DFT results

Q: What does RPBE//r2SCAN+rVV10 give for the etch step (*N)2(*NH)GaCl → the surface without it + GaCl(g) (GaCl leaving; once the site has reacted with 1 HCl) on clean GaN(10-10) surface (cell area 0.99 nm²) (remark: not checked against measurements)?
A: The rxn energy (to sep. products) is 4.91 eV and the desorption energy of the gas-phase product is 2.19 eV.

Task: estimate the rev-vdW-DF2//r2SCAN+rVV10 result for the reaction Hf(NMe2)4 → C8H23HfN4* + H* (by C-H scission; Hf(NMe2)4 = tetrakis(dimethylamido)hafnium) at a full inhibitor layer of methanethiol (bound by MeSH → CH3S* + ½ H2; 8.1 per nm²), less one molecule per cell, on W(110) (clean surface) (surface cell area 1.48 nm²) (remark: not checked against measurements; a product has no bond to the surface, and might desorb; the reference layer relaxed to a lower form).
Answer: reaction energy before product desorption, relative to the separated reactants 0.33 eV

Task: estimate the rev-vdW-DF2//r2SCAN+rVV10 result for the reaction SiMe2(nOct)(NMe2) → C12H28NSi* + H* (by C-H scission; SiMe2(nOct)(NMe2) = (dimethylamino)dimethyl(octyl)silane) on Ru(0001) (clean surface) (surface cell area 1.57 nm²) (remark: not checked against measurements).
Answer: ΔEr for forming the adsorbed products from the non-interacting reactants, with the surface annealed -2.38 eV

Q: What does rev-vdW-DF2 give for Si2H6_ads → SiH3SiH2_ads + H_ads on silicon-terminated tetragonal WSi2(112) (remark: not checked against measurements)?
A: The ΔEr (each adsorbed species calculated separately) is -1.25 eV.

Q: What does optB88-vdW//r2SCAN+rVV10 give for the reaction [C4H10O2Si]H* + MoCl5 → [C4H10O2Si]MoCl4* + HCl at a full inhibitor layer of butyltrihydroxysilane (bound by Si(nBu)(OH)3 + H* → SiC4H11O2* + H2O; 2.8 per nm²) on a-SiO2 with an OH site density of 4.1 sites/nm² (surface cell area 1.45 nm²) (remark: not checked against measurements; one patch of a glass that a learned potential made; the separated products may be too high; the slab has a lower form)?
A: The ΔE_rxn (separated reactants → separated products) is -0.34 eV.

Q: What does r2SCAN+rVV10//rev-vdW-DF2 give for the reaction MoH2(EtCp)* → MoH(EtCp)* + H* on Mo(110) (remark: this method puts whole depositions too far uphill)?
A: The ΔEr (each adsorbed species calculated separately) is -0.13 eV.

Q: What does rev-vdW-DF2 on r2SCAN+rVV10 geometries give for the reaction Si-O + H2O → Si-OH + H-O of one molecule with one Si-O bond in Si4O5N2 (amorphous) (attack on Si bonded to 2 O and 2 N, cleaving one 1.65 Å bond to O that bridges 2 Si at 91°, site chosen for low TS energy) (remark: the same calculation in r2SCAN+rVV10 missed its lab check on reaction energies; a learned potential made the glass)?
A: The ΔE_rxn (vs. free molecule + empty glass, negative = favourable) is -0.96 eV.

Task: estimate the rev-vdW-DF2 result for Al(N(CH3)2)* + H* → Al* + HN(CH3)2* on Al/Sc-terminated Al3Sc(111) (remark: this method puts whole depositions too far uphill).
Answer: ΔEr (each adsorbed species calculated separately) 0.07 eV

Q: What does r2SCAN+rVV10 give for the reaction Mo(MeCp)(CO)2(NO) → O* + C8H7MoNO2* (Mo(MeCp)(CO)2(NO) = dicarbonyl(methylcyclopentadienyl)(nitrosyl)molybdenum) at a full inhibitor layer of acetylacetone (enol) (bound by Hacac → C5H7O2* + ½ H2; 3.4 per nm²) on clean TiN(100) (surface cell area 1.78 nm²) (remark: not checked against measurements; a product has no bond to the surface, and might desorb; its electronic state is in doubt)?
A: The reaction energy before product desorption, relative to the separated reactants is -1.19 eV.

Q: What does optB88-vdW//rev-vdW-DF2 give for the reaction Mo(N(CH3)2)* → Mo* + N(CH3)2* on Si-terminated tetragonal MoSi2(112) (remark: this method puts whole depositions too far uphill)?
A: The ΔEr (each adsorbed species calculated separately) is 0.28 eV.

Task: estimate the optB88-vdW//rev-vdW-DF2 result for Me-amd* + SiH2* formation from SiH2N(C(CH3)(NCH3))(CH3)* on a (111)-oriented Cu surface (Me-amd: N,N'-dimethylacetamidinate) (remark: not checked against measurements).
Answer: ΔEr (each adsorbed species calculated separately) 0.68 eV

Q: What does r2SCAN+rVV10//rev-vdW-DF2 give for the reaction Co(EtCp)2* + O* → Co(cyclo[C(CHCH3)CHCHCHCH])(EtCp)* + OH* on Co(0001) (remark: this method puts whole depositions too far uphill; its magnetic state may differ from rev-vdW-DF2's)?
A: The ΔEr (each adsorbed species calculated separately) is -0.95 eV.

Task: estimate the rev-vdW-DF2 result for *NH3 + *O → *NH2 + *OH on Rh(111) (remark: not checked against measurements).
Answer: ΔEr (each adsorbed species calculated separately) 0.42 eV

Q: What does rev-vdW-DF2 give for the dissociation of adsorbed SiF into adsorbed F and adsorbed Si on the Si-terminated CoSi2(111) surface (remark: not checked against measurements)?
A: The ΔEr (each adsorbed species calculated separately) is 0.37 eV.

Task: estimate the rev-vdW-DF2 result for the reaction [CH3][N]1[Si]2[N]([CH3])[C]12[CH3]* → cyclo[C(CH3)(NCH3)N(CH3)Si]* on Ir(111) (remark: not checked against measurements).
Answer: ΔEr (each adsorbed species calculated separately) 0.51 eV

Task: estimate the rev-vdW-DF2//r2SCAN+rVV10 result for the reaction tBuCOOH → O2CtBu* + H* (by O-H scission, opening one of the surface's Si-N bonds; tBuCOOH = pivalic acid) on NH2/NH-terminated amorphous Si3N4 (4.3 NH2/nm², 4.3 NH/nm²) (surface cell area 1.16 nm²) (remark: not checked against measurements; its edge-sharing tetrahedra may be unusually reactive; one patch of a glass that a learned potential made; the slab has a lower form).
Answer: reaction energy before product desorption, relative to the separated reactants -1.25 eV

Task: estimate the r2SCAN+rVV10 result for the etch step *AuCl2 + *Cl → AuCl3(g) (the Au is an adatom, and takes Cl from the terrace) on Au(111) bearing 3.4 terrace Cl per nm² (1.16 nm² supercell) (remark: not checked against measurements).
Answer: energy change of reaction through to fully separated products 3.90 eV, E_rxn to the adsorbed product state 1.02 eV and desorption energy (E_des) of the gas-phase product 2.88 eV

Task: estimate the r2SCAN+rVV10//rev-vdW-DF2 result for the formation of SiCl2* and dmap* from SiCl2OCH(CH2N(CH3)2)(CH3)* on the Ni-terminated (100) facet of δ-Ni2Si (indexed with b < a < c) (dmap: 1-dimethylamino-2-propoxide) (remark: not checked against measurements).
Answer: ΔEr (each adsorbed species calculated separately) 0.35 eV

Task: estimate the r2SCAN+rVV10//rev-vdW-DF2 result for the reaction CH3C(CH3)NCH* → CH3C(CH3)NC* + H* on Ni/Si-terminated NiSi(111) (remark: not checked against measurements).
Answer: ΔEr (each adsorbed species calculated separately) 0.04 eV

Task: estimate the ωB97M-V//r2SCAN+rVV10 result for the reaction O-H* + Hf(NEtMe)4 → O-Hf(NEtMe)3* + HNEtMe (Hf(NEtMe)4 = tetrakis(ethylmethylamido)hafnium) at a full inhibitor layer of butanethiol (bound by BuSH + OH* → C4H9S* + H2O; 3.3 per nm²) on a-HfO2 with an OH site density of 6.7 sites/nm² (surface cell area 1.19 nm²) (remark: not checked against measurements; a surface atom is drawn up, over an unknown barrier; one patch of a glass that a learned potential made; the separated products may be too high).
Answer: ΔE_rxn (separated reactants → separated products) -0.41 eV

Task: estimate the optB88-vdW//rev-vdW-DF2 result for the surface reaction CH3O_ads → HCHO_ads + H_ads on IrAl(110), Al/Ir termination (remark: not checked against measurements).
Answer: ΔEr (each adsorbed species calculated separately) 0.15 eV

Task: estimate the r2SCAN+rVV10//rev-vdW-DF2 result for the elementary step Al(C2H5)F* → AlF* + C2H5* on RhAl(110) with mixed Al/Rh termination (remark: this method puts whole depositions too far uphill).
Answer: ΔEr (each adsorbed species calculated separately) 0.21 eV

Q: What does r2SCAN+rVV10//rev-vdW-DF2 give for the elementary step Al(CH3CH(CH2)CH3)3Cl* → Al(CH3CH(CH2)CH3)3* + Cl* over the Al–Co-terminated (110) surface of CoAl (remark: this method puts whole depositions too far uphill; the slab's lower magnetic state isn't used)?
A: The ΔEr (each adsorbed species calculated separately) is -0.71 eV.

Task: estimate the optB88-vdW//rev-vdW-DF2 result for the reaction Ta((CH3)3CN)(N(CH3)2)3* → Ta((CH3)3CN)(N(CH3)2)2* + N(CH3)2* on Si-terminated TaSi2(10-12) (remark: this method puts whole depositions too far uphill).
Answer: ΔEr (each adsorbed species calculated separately) -1.40 eV